| crystal | space group | system | method | result |
|---|---|---|---|---|
| monoclinic ZrO2 | P21/c | C on O's site next to Ca on Zr's site, charge -1, at a 3-fold site of O, C1 symmetry | HSE06 at r²SCAN's lattice | C–O bond length at the defect 1.430 angstrom |
| pristine monoclinic HfO2(-111) | - | C atom (bonded to O and W, and to O of the surface) of intact adsorbed W(CO)6, coverage 0.76 per nm² | r²SCAN+rVV10 | d(C–O) 1.27 angstrom; d(C–W) 2.20 angstrom; C–O bond length to the surface 1.33 angstrom; height relative to the topmost heavy atom of the surface before adsorption 1.2 angstrom |